Simulation summary

formula & functional & remark & result \\
\hline
NaCl-type erbium arsenide (100) on a fcc platinum (100) substrate, coincidence cell 4 & r²SCAN+rVV10 & - & work of separation 3.13 J/m²; shortest distance across 2.41 Å; contact potential -1.74 eV \\
Cmcm BaPdS2(010) on P42/mnm TiO2(101) & r²SCAN+rVV10 with HSE06 band edges & - & valence offset (film less substrate) 2.00 eV; conduction offset (film less substrate) -0.175 eV \\
titanium dioxide (112) (I4$_1$/amd) on a cubic strontium titanate (100) substrate & r²SCAN+rVV10 & - & work of separation 1.53 J/m²; shortest distance across 1.84 Å; interface dipole 1.26 eV \\
(Ta,Zr)O$_x$-inserted amorphous SiO$_2$/HfO$_2$ (inserted cations: 50% Ta, 50% Zr) & r2SCAN meta-GGA & a learned potential made the glass & threshold shift -0.103 V; added thickness 3.01 Å; energy per cation from its crystalline oxide 0.256 eV \\